DFT results

Within DFT-LDA, MgSnO₂ [Pmm2, orthorhombic] (Pmm2 atomic arrangement with 67% mixed pairs) is found to have a volume of 16.1 Å³/atom.